Simulation summary

rev-vdW-DF2 predicts that pseudomorphic Pd on bare c-TaN(100) (remark: the same calculation in r2SCAN+rVV10 missed its lab check on wetting; depends on the slab's thickness, as the crystal is unstable; a layer relaxed to another structure in this method; includes a change of the substrate itself; a soft, vacancy-free slab, unlike the real crystal) has a film growth energy per atom for monolayer 2, referenced to the relaxed bulk metal of -0.08 eV.